Within DFT (r2SCAN), the (11-20) CuAlTe2 surface (R-3m) (5.9 Å thick) is found to have a calculated band gap E_g of 0.00 eV. Experimentally, bulk CuAlTe2 (I-42d) has a band gap of 2.06 eV (approximate).